When a nitrogen–hydrogen defect pair (N(O)–H(i)) in quartz (SiO2) [#154] (charge 0, C1 symmetry, local vibrational mode: the 3rd highest of 3, an asymmetric Si-N-Si stretch, in a phonon gap) is calculated with r2SCAN, the fraction of the mode's kinetic energy localized on the defect's N atom is 0.42, the fraction of the mode's kinetic energy localized on the defect's H atom is 0.27, the fraction of the mode's kinetic energy on a Si atom 1.69 Å from the defect's N atom is 0.11, the fraction of the mode's kinetic energy on a Si atom 1.70 Å from the defect's N atom is 0.10 and the polar angle θ of the displacement relative to c (defect N) is 55 deg.
We ran r2SCAN on a carbon–tin defect pair (C(O)–Sn(Hf)) in m-HfO2 (charge +2, at a 3-fold site of O, C1 symmetry, local vibrational mode: the 2nd highest of 3) and found that its fraction of the mode's kinetic energy localized on the defect's C atom is 0.65, its fractional contribution to the kinetic energy of the mode from one oxygen atom located 1.39 Å from the defect carbon is 0.19, its fractional contribution to the kinetic energy of the mode from one oxygen atom located 1.44 Å from the defect carbon is 0.06 and its fractional contribution to the kinetic energy of the mode from one oxygen atom located 1.45 Å from the defect carbon is 0.03.
We ran r2SCAN on C on Si's site next to interstitial H in 4H-SiC [P63mc] (4H polytype, charge +1, Cs symmetry, local vibrational mode: the 4th highest of 6, in a phonon gap) and found that its fraction of the mode's kinetic energy on a C atom 1.09 Å from the defect's H atom is 0.32, its mode KE fraction on C at 1.53 Å from the defect C (maximum over 2 such atoms) is 0.11, its modal kinetic energy fraction (one C at 1.54 Å from the defect C) is 0.08, its fraction of the mode's kinetic energy localized on the defect's C atom is 0.07, its kinetic energy distribution (KED) fraction for one silicon atom in the vicinity of the defect is 0.07 and its fraction of the mode's kinetic energy localized on the defect's H atom is 0.04.
When a silicon atom occupying a gallium lattice site in wurtzite GaN (charge +1, C3v symmetry, local vibrational mode: the 5th highest of 5, in a phonon gap) is calculated with r2SCAN, the fraction of the mode's kinetic energy localized on the defect's Si atom is 0.41, the fractional contribution to the kinetic energy of the mode from one nitrogen atom located 1.79 Å from the defect silicon is 0.12, the fraction of the mode's kinetic energy on an N atom 1.78 Å from the defect's Si (largest fraction among 3 such atoms) is 0.06, the fractional contribution to the mode's kinetic energy from the 2nd largest contributor of 3 nitrogen atoms 1.78 Å from the defect's silicon is 0.06, the kinetic energy distribution (KED) fraction for the 3rd most contributing of 3 N atoms located 1.78 Å from the defect Si is 0.05 and the polar angle θ of the displacement relative to c (defect Si) is 1 deg.